{"formula": "monoclinic ZrO2", "sg": "P21/c", "case": "Ga on Zr's site next to Nb on Zr's site, charge +1, spin 1/2, about C1 symmetry, nucleus: Zr with 7 O at 2.04 to 2.31 Å, 2.31 Å from the atom with the most spin", "xc": "DD-PBE0 on HSE06 geometries", "remark": "a lower, rearranged state exists; the isotropic part lacks core polarization", "axial ⁹¹Zr hyperfine coupling b (A∥ = a + 2b) [MHz]": 0.56}
{"formula": "HfZrO4", "sg": "Pc", "case": "Sr on Hf's site next to interstitial H, polar orthorhombic phase, Hf and Zr in alternate (001) planes, charge 0, spin 1/2, about C1 symmetry, nucleus: Zr with 7 O at 2.02 to 2.29 Å, 4.02 Å from the atom with the most spin", "xc": "PBEsol on HSE06 geometries", "remark": "this charge is never the stable one; the isotropic part lacks core polarization", "axial ⁹¹Zr hyperfine coupling b (A∥ = a + 2b) [MHz]": -5.91}